Q: What does r2SCAN molecular dynamics give for the recoil ejection of F from the surface of slab of Si0.5Ge0.5(100)-(2×1) with each dimer atom capped by a single H and HF subsequently added at an areal density of 3.3 nm⁻² (1.22 nm² slab at 0 K, outermost F with 1 bond to substrate Si, launched at 8.195 eV along the outward normal, single run)?
A: The restoring force F acting on the recoiling F atom at 76.06 fs is 0.35 eV/Å.